Computed values

PBE0-D3(BJ)//ωB97X-D3(BJ) predicts that dissociative electron attachment to gas-phase RuF(CO)₄ yielding F⁻ and Ru(CO)₄ (remark: not checked against measurements) has a thermochemical onset at 0 K of 0.17 eV.

ωB97M-V//ωB97X-D3(BJ) gives the gas-phase dissociative ionization e⁻ + Zr(OMe) → Zr⁺ + OCH3 + 2 e⁻ (remark: not checked against measurements; an atom's spin-orbit lowering may be too small) a thermochemical onset at 0 K of 11.29 eV.